compound	case	theory	remark	result
M-phase (P21/c) ZrO₂ (-101) film with 8 layers of metal ions and vacuum on both sides	pristine surface, (1×2) cell	one-shot HSE06 on r2SCAN+rVV10 orbitals and geometries	this method missed its lab check; the k-mesh can miss a band edge	IP (bulk VBM, average of both sides) 7.41 eV
M-phase (P21/c) HfO₂ (-101) film with 7 layers of metal ions and vacuum on both sides	clean slab	r2SCAN+rVV10	the same calculation in HSE06 missed its lab check; the k-mesh can miss a band edge	IP (bulk VBM, average of both sides) 7.06 eV
free-standing Hf₀.₅Zr₀.₅O₂ slab (parent phase: polar orthorhombic Pca21, orientation: (100), cation layers: 6)	[001] polar axis, layer-by-layer Hf/Zr ordering, biaxial strain ε = +3%, adsorbate-free	HSE06 on r2SCAN+rVV10 geometries	this method missed its lab check; it may have no barrier to the lower form; only metastable; the k-mesh can miss a band edge	E_vac − E_VBM(bulk) at the positive polar surface 8.92 eV; bulk-referenced ionization potential of the negatively polarized surface 8.40 eV
free-standing rutile (P42/mnm) TiO₂(100) slab with 6 cation layers	2×2 slab, coverage of 3 NH₃ per 54 Å² on each face	one-shot HSE06 on r2SCAN+rVV10 orbitals and geometries	this method missed its lab check; sensitive to the arrangement of H; the k-mesh can miss a band edge	IP (bulk VBM, average of both sides) 5.53 eV